Simulation summary

According to DFT-PBEsol, the band of the C-H stretch of CH bonded to two C and Ru (5 modes per cell) at the reacting site after the step O-H* + RuCp2 → O-Ru(C5H5)* + CpH on hydroxylated α-cristobalite SiO2(101) (single silanols, 4.9 OH/nm²) (supercell cross-section 1.6 nm²) (remark: not checked against measurements; the product may have lower forms; rough, from few k-points) has an infrared intensity (per cell, summed over both in-plane directions) of 13 km/mol.
According to DFT-PBEsol, the band of the symmetric Si-H stretch of SiH3 bonded to Ge (one mode per cell) at the reacting site after the step SiH4(g) → SiH3* + H* (at neighbouring atoms of two dimers in one row (bare Ge and bare Ge)) on (2×1) reconstruction of clean Si(001) (supercell cross-section 2.4 nm²) (remark: not checked against measurements; the product may have lower forms; rough, from few k-points) has an infrared intensity (per cell, summed over both in-plane directions) of 27 km/mol.
According to r2SCAN+rVV10, the band of the antisymmetric C-H stretch of CH3 bonded to C (2 modes per cell) at the reacting site after the step N-H* + Si(nPr)Cl3 → N-Si(nPr)Cl2* + HCl on (0001)-oriented β-Si3N4 with 6.0 NH2 and 6.0 NH surface species per nm² (supercell cross-section 1.5 nm²) (remark: not checked against measurements; the product may have lower forms) has an infrared intensity (per cell, field normal to the surface) of 28 km/mol.